{"formula": "CoCuAl2", "sg": "R3m", "xc": "PBE", "mean density of states in a window of roughly ±0.2 eV centred on EF [states/eV per atom]": 0.750, "degree of spin polarisation around EF [%]": -46.35, "ħω_p (directional average) [eV]": 5.469, "in-plane Drude plasma frequency [eV]": 5.435, "unscreened plasma frequency along c [eV]": 5.536, "ρ0λ averaged over transport directions [10⁻¹⁶ Ω m²]": 9.413}
{"formula": "MoGa4", "sg": "Immm", "case": "at p = 2 GPa", "xc": "PBEsol", "remark": "doubtful", "mean density of states in a window of roughly ±0.2 eV centred on EF [states/eV per atom]": 0.232}
{"formula": "Ti2VMoSi4", "sg": "Pmm2", "xc": "vdW-DF-cx", "mean density of states in a window of roughly ±0.2 eV centred on EF [states/eV per atom]": 0.607}
{"formula": "Ir2Co5Ni", "sg": "C2/m", "case": "+0.8% [100] uniaxial strain", "xc": "PBEsol", "mean density of states in a window of roughly ±0.2 eV centred on EF [states/eV per atom]": 1.270, "degree of spin polarisation around EF [%]": -30.53, "largest local spin magnetic moment μ_spin [μB]": 1.767, "total energy per atom referenced to zero strain [meV atom⁻¹]": 0.835, "applied uniaxial stress (σ > 0 for tension) [GPa]": 2.910}
{"formula": "rock-salt SnP", "sg": "Fm-3m", "case": "+1.5% uniaxial strain along [001]", "xc": "PBE", "mean density of states in a window of roughly ±0.2 eV centred on EF [states/eV per atom]": 0.327, "Fermi velocity averaged over the Fermi surface [10⁵ m/s]": 13.62, "total energy per atom referenced to zero strain [meV atom⁻¹]": 1.923, "applied uniaxial stress (σ > 0 for tension) [GPa]": 1.982}
{"formula": "Cu2NBr", "sg": "P3m1", "case": "in the Ni2NBr lattice", "xc": "PBE", "mean density of states in a window of roughly ±0.2 eV centred on EF [states/eV per atom]": 1.004, "Fermi velocity averaged over the Fermi surface [10⁵ m/s]": 2.195, "degree of spin polarisation around EF [%]": -20.27, "largest local spin magnetic moment μ_spin [μB]": 0.193}
{"formula": "SnGe", "sg": "I-4m2", "xc": "LAK", "mean density of states in a window of roughly ±0.2 eV centred on EF [states/eV per atom]": 0.384, "Fermi velocity averaged over the Fermi surface [10⁵ m/s]": 13.17}
{"formula": "D023 HfAl3", "sg": "I4/mmm", "case": "+1% biaxial strain in the (110) plane", "xc": "PBEsol", "mean density of states in a window of roughly ±0.2 eV centred on EF [states/eV per atom]": 0.281, "total energy per atom referenced to zero strain [meV atom⁻¹]": 2.774, "average in-plane normal stress (+ tensile, − compressive) [GPa]": 2.609}
{"formula": "Pt2Te2SeS", "sg": "Pm", "xc": "PBE", "mean density of states in a window of roughly ±0.2 eV centred on EF [states/eV per atom]": 0.289}
{"formula": "LuGa3Te4", "sg": "I422", "xc": "r²SCAN+rVV10", "mean density of states in a window of roughly ±0.2 eV centred on EF [states/eV per atom]": 0.328}
{"formula": "HgBaBi", "sg": "P-6m2", "xc": "PBE", "mean density of states in a window of roughly ±0.2 eV centred on EF [states/eV per atom]": 0.903, "Fermi velocity averaged over the Fermi surface [10⁵ m/s]": 3.582}
{"formula": "TaPtGe", "sg": "P4/nmm", "case": "at 2 GPa", "xc": "r²SCAN", "mean density of states in a window of roughly ±0.2 eV centred on EF [states/eV per atom]": 0.641}